Calculated properties

r²SCAN gives interstitial H in non-crystalline Ga-Zn oxide of metal ratio Ga:Zn = 1:5 (remark: a learned potential made the glass; not checked against measurements; some of its traps are shallow in r2SCAN, and may ionise in a larger cell) a standard deviation over sites of the energy as a hydroxyl beside two trapped electrons less that as a hydride (charge -1) of 0.26 eV.
HSE gives interstitial H near the Si(001)/Si4O5N2 interface (0.9 Å into the Si from interface 1, bonded to 1 N at charge +1, bonded to 1 Si at charge -1) (remark: one site in one model; its depth differs with its charge; this method missed its lab check) a transition level above valence band of Si (+1/-1) of 1.05 eV, a transition level below conduction band of Si (+1/-1) of 0.07 eV, a transition level above valence band of amorphous Si4O5N2 (+1/-1) of 3.55 eV and a transition level below conduction band of amorphous Si4O5N2 (+1/-1) of 2.45 eV.
transition-state theory on rev-vdW-DF2//r2SCAN+rVV10 gives bis(ethylcyclopentadienyl)ruthenium adsorbed on a full inhibitor layer of butylphosphonic acid (bound by BuPO3H2 + OH* → PC4H10O3* + H2O; 3.4 per nm²) on a-TiO2 (4.1 OH/nm²) (1.46 nm² cell, gas at 10 Pa) (remark: not checked against measurements; one patch of a glass that a learned potential made; with estimated vibrations) a log10 of the equilibrium fractional coverage by the intact molecule, ignoring reactions (250 °C) of -7.4.
HSE06 on r2SCAN+rVV10 geometries predicts that Ce-doped t-ZrO2 (P42/nmc, 6.25% Ce on cation sites) (clamped to the polar phase's (111) plane at -1% biaxial strain, in its own lowest orientation, one quasi-random Zr30Ce2O64 cell) (remark: the same calculation in r2SCAN+rVV10 missed its lab check) has an energy relative to the polar Pca21 film of 18.9 meV per formula unit.
r²SCAN gives Si on Al's site in Ti2AlN (space group P63/mmc) (remark: not checked against measurements) a solution energy (against bulk Si and bulk Al) of -0.08 eV.
r2SCAN+rVV10 gives zinc- and silicon-codoped wurtzite AlN, with 8.33% and 8.33% of cation sites occupied, respectively ((0001) film at +1% biaxial strain, one quasi-random Al40Zn4Si4N48 cell, single domain) a clamped-ion piezoelectric constant e33 of -0.43 C/m², an internal-strain part of the piezoelectric constant e33 of 2.02 C/m² and a clamped-ion elastic constant C33 of 463 GPa.
BEEF-vdW on rescaled rev-vdW-DF2 geometries gives Ga replacing one Rh atom at a depth of 0.8 Å in Si-terminated RhSi(011) (MnP structure) (axes b < a < c) (remark: the same calculation in rev-vdW-DF2 missed its lab check on pure metals) a substitution energy (Ga taken from gaseous GaH3 minus 3/2 H2, Rh returned to solid Rh) of 0.24 eV.
r2SCAN+rVV10 predicts that the antipolar Pbca phase of Hf0.5Zr0.5O2 with Gd substituted on 6.25% of the cation sites and 1.56% of the O sites vacant for charge compensation (clamped to the polar phase's (001) plane at -1% biaxial strain, in its own lowest orientation, one quasi-random Hf15Zr15Gd2O63 cell) has an effective coordination number of Gd of 6.4, a mean bond length of Gd of 2.286 Å, an effective coordination number of Hf of 6.8, a mean bond length of Hf of 2.128 Å, an effective coordination number of Zr of 6.7 and a mean bond length of Zr of 2.140 Å.